{"formula": "CaLaAuCu", "sg": "Amm2", "xc": "PBEsol", "remark": "without LO-TO splitting", "highest optical phonon frequency at Γ [cm^-1]": 191}
{"formula": "intermetallic WPd2", "sg": "Immm", "case": "biaxially strained by +1% in the (001) plane", "xc": "PET-MAD-S 1.6 (machine-learned potential)", "remark": "without LO-TO splitting", "highest optical phonon frequency at Γ [cm^-1]": 226}
{"formula": "cesium zinc hydride (Cs2ZnH4)", "sg": "I4/mmm", "xc": "PBEsol", "remark": "without LO-TO splitting", "highest optical phonon frequency at Γ [cm^-1]": 1246}
{"formula": "intermetallic TaCoRh", "sg": "C2/m", "case": "biaxially strained by -1% in the (001) plane", "xc": "PET-OMat-S (machine-learned potential)", "remark": "without LO-TO splitting", "highest optical phonon frequency at Γ [cm^-1]": 240}
{"formula": "Au3SF2", "sg": "Immm", "case": "uniaxially strained by +2.4% along [100]", "xc": "HSE06+D3(BJ)", "remark": "without LO-TO splitting", "highest optical phonon frequency at Γ [cm^-1]": 373}
{"formula": "Hf4Cr", "sg": "I4/m", "xc": "MACE-MPA-0 (machine-learned potential)", "remark": "without LO-TO splitting", "highest optical phonon frequency at Γ [cm^-1]": 161}
{"formula": "Ir2Au5", "sg": "C2/m", "xc": "r²SCAN", "remark": "without LO-TO splitting", "highest optical phonon frequency at Γ [cm^-1]": 161}
{"formula": "cesium rubidium magnesium bromide (CsRb2MgBr5)", "sg": "Immm", "case": "+1.5% biaxial strain parallel to (100), zero out-of-plane strain", "xc": "r²SCAN", "remark": "without LO-TO splitting", "highest optical phonon frequency at Γ [cm^-1]": 227}
{"formula": "Al5Ga2P4Sb3", "sg": "R3m", "case": "+4.5% biaxial strain parallel to (11-20), zero out-of-plane strain", "xc": "PBEsol", "remark": "without LO-TO splitting", "highest optical phonon frequency at Γ [cm^-1]": 396}
{"formula": "intermetallic Mg4RhPd2Au", "sg": "R-3m", "case": "+2% [0001] uniaxial strain, lateral dimensions fixed", "xc": "PET-MAD-S 1.6 (machine-learned potential)", "remark": "without LO-TO splitting", "highest optical phonon frequency at Γ [cm^-1]": 287}
{"formula": "BiCd2SbO6", "sg": "R-3", "xc": "r2SCAN+D3(BJ)", "remark": "without LO-TO splitting", "highest optical phonon frequency at Γ [cm^-1]": 665}
{"formula": "rubidium potassium cadmium arsenide (RbKCd2As2)", "sg": "P4mm", "xc": "PBEsol", "remark": "without LO-TO splitting", "highest optical phonon frequency at Γ [cm^-1]": 173}
{"formula": "intermetallic Mg2Pt3Zn3", "sg": "Amm2", "xc": "PET-MAD-S 1.6 (machine-learned potential)", "remark": "without LO-TO splitting", "highest optical phonon frequency at Γ [cm^-1]": 348}
{"formula": "titanium gold nitride (Ti3AuN)", "sg": "Pm-3m", "case": "+3% biaxial strain parallel to (001), zero out-of-plane strain", "xc": "PBEsol", "remark": "without LO-TO splitting", "highest optical phonon frequency at Γ [cm^-1]": 645}
{"formula": "titanium vanadium silicide (Ti2VSi3)", "sg": "Amm2", "case": "biaxially strained by -0.8% in the (100) plane", "xc": "PET-OMat-S (machine-learned potential)", "remark": "without LO-TO splitting", "highest optical phonon frequency at Γ [cm^-1]": 392}
{"formula": "intermetallic RuAl2", "sg": "Fddd", "case": "biaxially strained by -0.5% in the (100) plane", "xc": "PBEsol", "remark": "without LO-TO splitting", "highest optical phonon frequency at Γ [cm^-1]": 475}
{"formula": "NaCeS2", "sg": "R-3m", "case": "on the lattice of NaCeSe2", "xc": "MACE-MPA-0 (machine-learned potential)", "remark": "without LO-TO splitting", "highest optical phonon frequency at Γ [cm^-1]": 213}
{"formula": "magnesium mercury oxide (Mg3HgO4)", "sg": "Cmmm", "xc": "PBEsol", "remark": "without LO-TO splitting", "highest optical phonon frequency at Γ [cm^-1]": 557}
{"formula": "intermetallic BaPtGa", "sg": "P-6m2", "xc": "PET-MAD-S 1.6 (machine-learned potential)", "remark": "without LO-TO splitting", "highest optical phonon frequency at Γ [cm^-1]": 189}
{"formula": "lanthanum gallium aluminum germanide (La2GaAl2Ge)", "sg": "P-6m2", "case": "biaxially strained by -0.5% in the (0001) plane", "xc": "SevenNet-0 (machine-learned potential)", "remark": "without LO-TO splitting", "highest optical phonon frequency at Γ [cm^-1]": 302}
{"formula": "LiMoOsAl", "sg": "F-43m", "xc": "HSE12s", "remark": "without LO-TO splitting", "highest optical phonon frequency at Γ [cm^-1]": 489}
{"formula": "PdNiP", "sg": "P-62m", "case": "on the lattice of PdNiAs", "xc": "MACE-MPA-0 (machine-learned potential)", "remark": "without LO-TO splitting", "highest optical phonon frequency at Γ [cm^-1]": 281}
{"formula": "Ga3InPAs3", "sg": "Pmm2", "xc": "PET-OMat-S (machine-learned potential)", "remark": "without LO-TO splitting", "highest optical phonon frequency at Γ [cm^-1]": 326}
{"formula": "lithium strontium copper oxide (LiSr2CuO4)", "sg": "P4/mmm", "xc": "PBEsol", "remark": "without LO-TO splitting", "highest optical phonon frequency at Γ [cm^-1]": 584}
{"formula": "IrRbAgKH6", "sg": "F-43m", "xc": "PET-OMat-S+D3(BJ) (machine-learned potential)", "remark": "without LO-TO splitting", "highest optical phonon frequency at Γ [cm^-1]": 2243}
{"formula": "CsKNaSb", "sg": "P-3m1", "case": "-3% uniaxial strain along [11-20]", "xc": "HSE06", "remark": "without LO-TO splitting", "highest optical phonon frequency at Γ [cm^-1]": 159}
{"formula": "L12 Ni3Mn", "sg": "Pm-3m", "case": "on the lattice of Ni3Pd", "xc": "LDA", "remark": "without LO-TO splitting", "highest optical phonon frequency at Γ [cm^-1]": 260}
{"formula": "mercury zinc tin antimonide (HgZnSn2Sb4)", "sg": "I-4", "case": "+4.5% [110]/[001] shear strain", "xc": "PET-OMat-S (machine-learned potential)", "remark": "without LO-TO splitting", "highest optical phonon frequency at Γ [cm^-1]": 175}
{"formula": "Ag2InAlS2Se2", "sg": "P1", "xc": "MACE-MPA-0 (machine-learned potential)", "remark": "without LO-TO splitting", "highest optical phonon frequency at Γ [cm^-1]": 394}
{"formula": "zinc zirconium oxide (Zn6ZrO8)", "sg": "Fm-3m", "xc": "r²SCAN", "remark": "without LO-TO splitting", "highest optical phonon frequency at Γ [cm^-1]": 645}
{"formula": "GdYIr3Ga", "sg": "R3m", "case": "at 12 GPa", "xc": "PBEsol", "remark": "without LO-TO splitting", "highest optical phonon frequency at Γ [cm^-1]": 317}
{"formula": "HfTiAl2", "sg": "P4/mmm", "case": "+4.5% shear strain between [001] and [110]", "xc": "HSE06", "remark": "without LO-TO splitting", "highest optical phonon frequency at Γ [cm^-1]": 325}